Computed values

Task: estimate the r2SCAN result for barium fluosilicate (BaSiF6) (No. 166).
Answer: fraction of the positive thermal expansion cancelled by negative-Grüneisen phonons at 300 K (r2SCAN) 1 %